Calculated properties

* yttrium oxytelluride [#139]: r²SCAN+rVV10 crystal elongation from the Wulff construction 1, particle flatness (Wulff model) 1.39, Wulff area ratio A$_{hkl}$/A$_{total}$ for the dominant form 44 %, mean specific surface energy of the Wulff polyhedron 1.025 J/m², E$_f$ of a 5 nm nanoparticle -3.146 eV/atom, sphericity of the equilibrium crystal shape 0.92
* scandium zinc oxide Sc$_3$ZnO [#221]: r²SCAN+rVV10 crystal elongation from the Wulff construction 1, particle flatness (Wulff model) 1, Wulff area ratio A$_{hkl}$/A$_{total}$ for the dominant form 45 %, mean specific surface energy of the Wulff polyhedron 1.691 J/m², E$_f$ of a 5 nm nanoparticle -1.329 eV/atom, sphericity of the equilibrium crystal shape 0.96
* zinc blende beryllium polonide: r²SCAN+rVV10 crystal elongation from the Wulff construction 1, particle flatness (Wulff model) 1, Wulff area ratio A$_{hkl}$/A$_{total}$ for the dominant form 100 %, mean specific surface energy of the Wulff polyhedron 0.482 J/m², E$_f$ of a 5 nm nanoparticle -0.017 eV/atom, sphericity of the equilibrium crystal shape 0.90
* barium calcium antimonide Ba$_2$CaSb$_2$ [#14]: r²SCAN+rVV10 (remark: with most of the surface rearranged) crystal elongation from the Wulff construction 1.03, particle flatness (Wulff model) 1.072, Wulff area ratio A$_{hkl}$/A$_{total}$ for the dominant form 25 %, mean specific surface energy of the Wulff polyhedron 0.60 J/m², E$_f$ of a 5 nm nanoparticle -1.079 eV/atom, sphericity of the equilibrium crystal shape 0.95
* GaAsTe$_2$ [#166]: r²SCAN+rVV10 crystal elongation from the Wulff construction 1.04, particle flatness (Wulff model) 1, mean specific surface energy of the Wulff polyhedron 0.37 J/m², E$_f$ of a 5 nm nanoparticle 0.029 eV/atom
* Fe-Co-Ga compound FeCo$_6$Ga$_3$ [#11]: r²SCAN crystal elongation from the Wulff construction 1.004, particle flatness (Wulff model) 1.03, mean specific surface energy of the Wulff polyhedron 1.99 J/m², E$_f$ of a 5 nm nanoparticle 0.037 eV/atom, sphericity of the equilibrium crystal shape 0.93
* AgCuCdSiS$_4$ [#82]: r²SCAN+rVV10 crystal elongation from the Wulff construction 1, particle flatness (Wulff model) 1.34, Wulff area ratio A$_{hkl}$/A$_{total}$ for the dominant form 25 %, mean specific surface energy of the Wulff polyhedron 0.66 J/m², E$_f$ of a 5 nm nanoparticle -0.485 eV/atom, sphericity of the equilibrium crystal shape 0.948
* stannite-type Cu2HgSnTe4: r²SCAN+rVV10 crystal elongation from the Wulff construction 1, particle flatness (Wulff model) 1.09, Wulff area ratio A$_{hkl}$/A$_{total}$ for the dominant form 31 %, mean specific surface energy of the Wulff polyhedron 0.46 J/m², E$_f$ of a 5 nm nanoparticle -0.058 eV/atom, sphericity of the equilibrium crystal shape 0.96
* Sb$_2$PSe$_2$ [#12]: r²SCAN+D4 crystal elongation from the Wulff construction 1.1, particle flatness (Wulff model) 1.81, Wulff area ratio A$_{hkl}$/A$_{total}$ for the dominant form 41 %, mean specific surface energy of the Wulff polyhedron 0.36 J/m², E$_f$ of a 5 nm nanoparticle -0.083 eV/atom, sphericity of the equilibrium crystal shape 0.86
* lanthanum nickel silicide La$_3$Ni$_3$Si$_7$ [#38]: r²SCAN crystal elongation from the Wulff construction 1.12, particle flatness (Wulff model) 1.007, Wulff area ratio A$_{hkl}$/A$_{total}$ for the dominant form 40 %, mean specific surface energy of the Wulff polyhedron 1.30 J/m², E$_f$ of a 5 nm nanoparticle -0.592 eV/atom, sphericity of the equilibrium crystal shape 0.95
* Ni-Pd compound NiPd$_5$ [#123]: r²SCAN crystal elongation from the Wulff construction 1, particle flatness (Wulff model) 1.04, mean specific surface energy of the Wulff polyhedron 1.641 J/m², E$_f$ of a 5 nm nanoparticle 0.175 eV/atom, sphericity of the equilibrium crystal shape 0.93
* rutile-type tantalum dioxide: r²SCAN crystal elongation from the Wulff construction 1, particle flatness (Wulff model) 1.129, mean specific surface energy of the Wulff polyhedron 1.30 J/m², E$_f$ of a 5 nm nanoparticle -2.689 eV/atom, sphericity of the equilibrium crystal shape 0.97
* Ti2FeIrSb2 [R3m]: r²SCAN crystal elongation from the Wulff construction 1, particle flatness (Wulff model) 1.05, Wulff area ratio A$_{hkl}$/A$_{total}$ for the dominant form 17.6 %, mean specific surface energy of the Wulff polyhedron 1.64 J/m², E$_f$ of a 5 nm nanoparticle -0.386 eV/atom, sphericity of the equilibrium crystal shape 0.96
* yttrium carbide Y$_{15}$C$_{19}$ [#128]: r²SCAN crystal elongation from the Wulff construction 1.24, particle flatness (Wulff model) 1, Wulff area ratio A$_{hkl}$/A$_{total}$ for the dominant form 41 %, mean specific surface energy of the Wulff polyhedron 1.356 J/m², E$_f$ of a 5 nm nanoparticle -0.303 eV/atom, sphericity of the equilibrium crystal shape 0.94
* yttrium hydride Y$_3$H$_2$ [#194]: r²SCAN+rVV10 crystal elongation from the Wulff construction 1.07, particle flatness (Wulff model) 1, mean specific surface energy of the Wulff polyhedron 1.23 J/m², E$_f$ of a 5 nm nanoparticle -0.276 eV/atom, sphericity of the equilibrium crystal shape 0.94
* Y-Th compound YTh$_2$ [#187]: r²SCAN crystal elongation from the Wulff construction 1, particle flatness (Wulff model) 1, Wulff area ratio A$_{hkl}$/A$_{total}$ for the dominant form 41 %, mean specific surface energy of the Wulff polyhedron 1.11 J/m², E$_f$ of a 5 nm nanoparticle 0.311 eV/atom, sphericity of the equilibrium crystal shape 0.94
* FeB-type HfSi [Pnma]: r²SCAN crystal elongation from the Wulff construction 1.18, particle flatness (Wulff model) 1.04, Wulff area ratio A$_{hkl}$/A$_{total}$ for the dominant form 38 %, mean specific surface energy of the Wulff polyhedron 1.812 J/m², E$_f$ of a 5 nm nanoparticle -0.608 eV/atom, sphericity of the equilibrium crystal shape 0.92
* arsenopyrite-type RuSbTe: r²SCAN+rVV10 crystal elongation from the Wulff construction 1.01, particle flatness (Wulff model) 1.244, Wulff area ratio A$_{hkl}$/A$_{total}$ for the dominant form 27 %, mean specific surface energy of the Wulff polyhedron 1.28 J/m², E$_f$ of a 5 nm nanoparticle -0.160 eV/atom, sphericity of the equilibrium crystal shape 0.92
* titanium niobium nitride Ti$_3$Nb$_3$N [#227]: r²SCAN (remark: with most of the surface rearranged) crystal elongation from the Wulff construction 1, particle flatness (Wulff model) 1, mean specific surface energy of the Wulff polyhedron 1.654 J/m², E$_f$ of a 5 nm nanoparticle -0.152 eV/atom, sphericity of the equilibrium crystal shape 0.96
* Li-Ba-Au compound Li$_2$BaAu$_3$ [#63]: r²SCAN+rVV10 crystal elongation from the Wulff construction 1.04, particle flatness (Wulff model) 1.002, Wulff area ratio A$_{hkl}$/A$_{total}$ for the dominant form 17 %, mean specific surface energy of the Wulff polyhedron 0.78 J/m², E$_f$ of a 5 nm nanoparticle -0.456 eV/atom, sphericity of the equilibrium crystal shape 0.98
* B11 ZrAg [#129]: r²SCAN crystal elongation from the Wulff construction 1, particle flatness (Wulff model) 1.21, Wulff area ratio A$_{hkl}$/A$_{total}$ for the dominant form 26 %, mean specific surface energy of the Wulff polyhedron 1.60 J/m², E$_f$ of a 5 nm nanoparticle 0.128 eV/atom, sphericity of the equilibrium crystal shape 0.96
* Lu3InO [Pm-3m]: r²SCAN crystal elongation from the Wulff construction 1, particle flatness (Wulff model) 1, Wulff area ratio A$_{hkl}$/A$_{total}$ for the dominant form 59 %, mean specific surface energy of the Wulff polyhedron 0.972 J/m², E$_f$ of a 5 nm nanoparticle -1.290 eV/atom, sphericity of the equilibrium crystal shape 0.93
* Sc5Se4 [I4/m]: r²SCAN+rVV10 crystal elongation from the Wulff construction 1.45, particle flatness (Wulff model) 1, Wulff area ratio A$_{hkl}$/A$_{total}$ for the dominant form 57 %, mean specific surface energy of the Wulff polyhedron 0.759 J/m², E$_f$ of a 5 nm nanoparticle -1.371 eV/atom, sphericity of the equilibrium crystal shape 0.88
* monoclinic Nb$_6$C$_5$: r²SCAN crystal elongation from the Wulff construction 1.03, particle flatness (Wulff model) 1.039, Wulff area ratio A$_{hkl}$/A$_{total}$ for the dominant form 34 %, mean specific surface energy of the Wulff polyhedron 1.85 J/m², E$_f$ of a 5 nm nanoparticle -0.441 eV/atom, sphericity of the equilibrium crystal shape 0.81
* ZrSi2-type hafnium disilicide: r²SCAN crystal elongation from the Wulff construction 1.02, particle flatness (Wulff model) 1.19, Wulff area ratio A$_{hkl}$/A$_{total}$ for the dominant form 31 %, mean specific surface energy of the Wulff polyhedron 1.574 J/m², E$_f$ of a 5 nm nanoparticle -0.359 eV/atom, sphericity of the equilibrium crystal shape 0.94
* strontium hafnate [#63]: r²SCAN+rVV10 crystal elongation from the Wulff construction 1.032, particle flatness (Wulff model) 1.04, Wulff area ratio A$_{hkl}$/A$_{total}$ for the dominant form 19 %, mean specific surface energy of the Wulff polyhedron 1.61 J/m², E$_f$ of a 5 nm nanoparticle -3.534 eV/atom, sphericity of the equilibrium crystal shape 0.93
* marcasite lithium superoxide [#58]: r²SCAN crystal elongation from the Wulff construction 1.634, particle flatness (Wulff model) 1.48, Wulff area ratio A$_{hkl}$/A$_{total}$ for the dominant form 80 %, mean specific surface energy of the Wulff polyhedron 0.31 J/m², E$_f$ of a 5 nm nanoparticle -0.959 eV/atom, sphericity of the equilibrium crystal shape 0.75
* Cd(C$_5$H$_3$O$_2$N$_2$)(N$_3$) [#14]: r²SCAN crystal elongation from the Wulff construction 2.1, particle flatness (Wulff model) 2.21, Wulff area ratio A$_{hkl}$/A$_{total}$ for the dominant form 59 %, E$_f$ of a 5 nm nanoparticle -0.121 eV/atom
* AlB2-type scandium diboride [#191]: r²SCAN crystal elongation from the Wulff construction 1.02, particle flatness (Wulff model) 1, mean specific surface energy of the Wulff polyhedron 2.535 J/m², E$_f$ of a 5 nm nanoparticle -0.696 eV/atom, sphericity of the equilibrium crystal shape 0.92
* titanium ruthenium oxide TiRu$_3$O$_8$ [#71]: r²SCAN crystal elongation from the Wulff construction 1.15, particle flatness (Wulff model) 1.207, Wulff area ratio A$_{hkl}$/A$_{total}$ for the dominant form 37 %, mean specific surface energy of the Wulff polyhedron 1.28 J/m², E$_f$ of a 5 nm nanoparticle -1.570 eV/atom, sphericity of the equilibrium crystal shape 0.89
* BaGe$_7$P$_{12}$ [#148]: r²SCAN+rVV10 crystal elongation from the Wulff construction 1, particle flatness (Wulff model) 1.09, Wulff area ratio A$_{hkl}$/A$_{total}$ for the dominant form 52 %, mean specific surface energy of the Wulff polyhedron 0.80 J/m², E$_f$ of a 5 nm nanoparticle -0.089 eV/atom, sphericity of the equilibrium crystal shape 0.937
* Ni7Zn2Ga3 [Fmmm]: r²SCAN crystal elongation from the Wulff construction 1, particle flatness (Wulff model) 1.014, mean specific surface energy of the Wulff polyhedron 1.65 J/m², E$_f$ of a 5 nm nanoparticle -0.153 eV/atom, sphericity of the equilibrium crystal shape 0.91